compound & symmetry & case & theory & remark & surface energy [J/m²] \\
\hline
MoRu$_{3}$Al$_{2}$(110) surface & P4/mmm & thickness t = 6.3 Å & LDA & doubtful: it includes the strain energy of another functional's geometry & 2.93 \\
AlBiO$_{4}$(100) surface & Cmmm & thickness t = 13.0 Å & r2SCAN+D3(BJ)-ATM & - & 1.85 \\